[r²SCAN+rVV10] LiLa2SbO6 in P21/c, neutral Li vacancy, 40-atom cell: net spin magnetic moment per cell = 0.974 μ_B, highest spin magnetic moment among all atomic sites = 0.078 μ_B
[WC] CdFe2O4 in I41/amd, no. 141, neutral F interstitial defect, 28-atom simulation cell (remark: doubtful: the moment doesn't fit the electron count, so bands are partly filled on this k-mesh): net spin magnetic moment per cell = 1.3 μ_B, highest spin magnetic moment among all atomic sites = 3.729 μ_B
[DD-RSH-CAM] HfAuAl in F-43m, no. 216, neutral Hf-on-Al antisite, 48-atom simulation cell: net spin magnetic moment per cell = 1 μ_B, highest spin magnetic moment among all atomic sites = 0.459 μ_B
[vdW-DF2] tetragonal zircon BiVO4, Hf incorporated on the vanadium sublattice, Hf doping level: 25% (remark: doubtful): net spin magnetic moment per cell = 0.329 μ_B, highest spin magnetic moment among all atomic sites = 0.040 μ_B
[M06-SX] Na2FeBr4 in Cmmm, no. 65, Cl incorporated on the Br sublattice (5-fold site), Cl doping level: 25%: net spin magnetic moment per cell = 4 μ_B, highest spin magnetic moment among all atomic sites = 3.697 μ_B
[r²SCAN+rVV10] high-pressure clinoenstatite (MgSiO3) in C2/c, Nb substituting for Si, 1 in 8: net spin magnetic moment per cell = 1 μ_B, highest spin magnetic moment among all atomic sites = 0.450 μ_B
[r²SCAN+D4] MgCd5Se4Te2 in P3m1, no. 156, Bi incorporated on the Se sublattice (site 3 of 4), 1 out of 12 (remark: doubtful: the moment doesn't fit the electron count, so bands are partly filled on this k-mesh): net spin magnetic moment per cell = 0.717 μ_B, highest spin magnetic moment among all atomic sites = 0.241 μ_B
[DFT (LDA)] CdInGaO4 in Cm, no. 8, neutral In monovacancy (6-fold site), 28-atom simulation cell: net spin magnetic moment per cell = 3.001 μ_B, highest spin magnetic moment among all atomic sites = 0.423 μ_B
[optB86b-vdW] KHBr2 in I4/mcm, no. 140, S incorporated on the Br sublattice, 1 out of 16: net spin magnetic moment per cell = 1 μ_B, highest spin magnetic moment among all atomic sites = 0.451 μ_B
[AM05] Sr3CaHf4O12 in Pm, no. 6, Ta incorporated on the Hf sublattice (site 1 of 2), 1 out of 8 (remark: doubtful: the moment doesn't fit the electron count, so bands are partly filled on this k-mesh): net spin magnetic moment per cell = 0.704 μ_B, highest spin magnetic moment among all atomic sites = 0.353 μ_B
[DFT (r2SCAN)] PbBrI in Pnma, no. 62, Sb incorporated on the Pb sublattice, 1 out of 8: net spin magnetic moment per cell = 1 μ_B, highest spin magnetic moment among all atomic sites = 0.483 μ_B
[r²SCAN+D3(BJ)-ATM] NbVI6 in P-31m, no. 162, neutral vanadium-on-I antisite, 24-atom simulation cell (remark: doubtful: the cell isn't fully relaxed): net spin magnetic moment per cell = 10 μ_B, highest spin magnetic moment among all atomic sites = 2.638 μ_B
[DFT (r2SCAN)] Ca2MgO3 in P-3m1, no. 164, P incorporated on the O sublattice (next to 3 Ca and 3 Mg), 1 out of 12: net spin magnetic moment per cell = 1 μ_B, highest spin magnetic moment among all atomic sites = 0.434 μ_B
[PBEsol+SOC] Cs2LuAgCl6 in Fm-3m, no. 225, neutral Cl monovacancy, 40-atom simulation cell: net spin magnetic moment per cell = 0.999 μ_B, highest spin magnetic moment among all atomic sites = 0.236 μ_B, magnitude of the largest atomic orbital magnetic moment = 0.001 μ_B
[vdW-DF-cx+U] BeZnS2 in Pna21, no. 33, Sb incorporated on the Zn sublattice, 1 out of 8: net spin magnetic moment per cell = 0.997 μ_B, highest spin magnetic moment among all atomic sites = 0.283 μ_B
[hybrid DFT (HSE06)] hexagonal diamond Si in P63/mmc, Na substituting for Si, 1 in 36 (remark: doubtful): net spin magnetic moment per cell = 0.500 μ_B, highest spin magnetic moment among all atomic sites = 0.035 μ_B
[DFT-PBEsol] Ag2ZnSnS3Te in P1, no. 1, As incorporated on the Te sublattice, 1 out of 4 (remark: doubtful: the moment doesn't fit the electron count, so bands are partly filled on this k-mesh): net spin magnetic moment per cell = 0.656 μ_B, highest spin magnetic moment among all atomic sites = 0.138 μ_B
[DFT-PBEsol] SrCaHf2O6 in Imm2, no. 44, Nb incorporated on the Hf sublattice, 1 out of 6: net spin magnetic moment per cell = 0.969 μ_B, highest spin magnetic moment among all atomic sites = 0.423 μ_B
[DFT-PBEsol] Li2TiF6 in P-31m, no. 162, O incorporated on the F sublattice, O doping level: 16.7%: net spin magnetic moment per cell = 1 μ_B, highest spin magnetic moment among all atomic sites = 0.784 μ_B
[DFT-PBEsol] CaZnSi2N4 in I-4, no. 82, neutral Ca monovacancy, 40-atom simulation cell: net spin magnetic moment per cell = 2 μ_B, highest spin magnetic moment among all atomic sites = 0.180 μ_B
[DFT-PBEsol] In2AsSb in P1, neutral Sb vacancy (site 1 of 2), 32-atom cell (remark: doubtful): net spin magnetic moment per cell = 0.493 μ_B, highest spin magnetic moment among all atomic sites = 0.055 μ_B
[r²SCAN+D3(BJ)] Ba3MgTaNbO9 in P3m1, neutral Ba vacancy (site 3 of 3), 30-atom cell: net spin magnetic moment per cell = 1.999 μ_B, highest spin magnetic moment among all atomic sites = 0.387 μ_B
[rVV10] ordered In0.75Ga0.25Se in P-6m2, no. 187, P incorporated on the Se sublattice (site 1 of 4), 1 out of 24 (remark: doubtful): net spin magnetic moment per cell = 0.124 μ_B, highest spin magnetic moment among all atomic sites = 0.030 μ_B
[DFT (r2SCAN)] ZrGe2N4 in R3m, no. 160, In incorporated on the Ge sublattice (3-fold site), 1 out of 8: net spin magnetic moment per cell = 0.993 μ_B, highest spin magnetic moment among all atomic sites = 0.088 μ_B
[r²SCAN+rVV10] Nb6Mn3O11 in P-3m1, no. 164, neutral Nb monovacancy, 40-atom simulation cell (remark: not the ground state): net spin magnetic moment per cell = 29 μ_B, highest spin magnetic moment among all atomic sites = 4.349 μ_B
[WC] Sr3BeN2O in P4/mmm, no. 123, Ga incorporated on the Be sublattice, 1 out of 4 (remark: doubtful): net spin magnetic moment per cell = 0.333 μ_B, highest spin magnetic moment among all atomic sites = 0.015 μ_B
[DFT-PBEsol] CsCeS2 in R-3m, no. 166, As incorporated on the S sublattice, 1 out of 14: net spin magnetic moment per cell = 5.999 μ_B, highest spin magnetic moment among all atomic sites = 0.855 μ_B
[PBEsol+SOC] CrI3 in P-31m, no. 162, neutral Cr monovacancy, 24-atom simulation cell (remark: doubtful: the moment doesn't fit the electron count, so bands are partly filled on this k-mesh): net spin magnetic moment per cell = 13.36 μ_B, highest spin magnetic moment among all atomic sites = 2.969 μ_B, magnitude of the largest atomic orbital magnetic moment = 0.076 μ_B
[DFT-PBEsol] Sc2S3 in P-1, no. 2, Sb incorporated on the S sublattice (site 2 of 6), 1 out of 24 (remark: doubtful: the moment doesn't fit the electron count, so bands are partly filled on this k-mesh): net spin magnetic moment per cell = 0.867 μ_B, highest spin magnetic moment among all atomic sites = 0.279 μ_B
[optB86b-vdW] BaNiO3 in P63mc, Ta substituting for Ba, 1 in 6: net spin magnetic moment per cell = 3.001 μ_B, highest spin magnetic moment among all atomic sites = 0.714 μ_B
[DFT (LDA)] β-cristobalite SiO2 in I-42d, no. 122, neutral Si monovacancy, 24-atom simulation cell: net spin magnetic moment per cell = 3.999 μ_B, highest spin magnetic moment among all atomic sites = 0.719 μ_B
[N12] Ba2CaPd3O6 in Fmmm, no. 69, Cu incorporated on the Pd sublattice (site 2 of 2), 1 out of 6: net spin magnetic moment per cell = 1 μ_B, highest spin magnetic moment among all atomic sites = 0.450 μ_B